Simulation summary

Crystal; Symmetry; Functional; Result; lab value
Ni-Ga-Sn compound NiGaSn; F-43m; r2SCAN+rVV10; "D_calc 8.05 g/cc; energy relative to the most stable decomposition products 35 meV atom⁻¹; cohesive energy of the solid 4.06 eV/atom; Fermi-level density of states 0.31 per eV per atom"; -
ZnIn2GeN4; Pc; r2SCAN+rVV10; "D_calc 6.65 g/cc; energy relative to the most stable decomposition products 15 meV atom⁻¹; cohesive energy of the solid 4.04 eV/atom"; -
Ta-Rh-Au compound Ta6RhAu; Pm-3; r²SCAN; "D_calc 16.62 g/cc; energy relative to the most stable decomposition products 27 meV atom⁻¹; cohesive energy of the solid 7.29 eV/atom; Fermi-level density of states 0.79 per eV per atom"; -
geikielite (MgTiO3); R-3; GGA-PBEsol; "D_calc 3.91 g/cc; energy relative to the most stable decomposition products -20 meV atom⁻¹"; density = 3.85 g/cm³